Computed values

crystal & space group & method & remark & ΔEf [eV per atom] \\
\hline
K3Mo2O7I & P63/mmc & RPBE & doubtful: it includes the strain energy of another functional's geometry & -1.94 \\